Within hybrid DFT (HSE06), In2AlGaSb4 (#82) (remark: doubtful: it includes the strain energy of another functional's geometry) is found to have an energy of mixing from InGaSb2 and InAlSb2 in the I-42d structure of 0.691 meV/atom.